DFT-r2SCAN predicts that Zr2MoB2 [P4/mbm] has a calculated band gap of 0.00 eV.

r2SCANh predicts that Si$_{2}$SeS$_{3}$ [P222$_{1}$] has a calculated band gap of 3.81 eV.

DFT-r2SCAN gives NaCaAu$_{3}$P$_{2}$ [R$\bar{3}$m] (non-spin-polarized) a calculated band gap of 0.23 eV.

DFT-r2SCAN gives ZrPd$_{2}$Zn [P6$_{3}$/mmc] a calculated band gap of 0.00 eV.

DFT-r2SCAN gives cadmium disulfate [C2] a calculated band gap of 4.84 eV.

DFT-r2SCAN predicts that KLuSe2 [Fd-3m] has a calculated band gap of 2.20 eV.

DFT-r2SCAN predicts that Sc$_{4}$In$_{3}$Pb [Im$\bar{3}$m] has a calculated band gap of 0.00 eV.

DFT-HSE06 predicts that PbTi$_{2}$O$_{5}$ [Ima2] has a calculated band gap of 3.55 eV.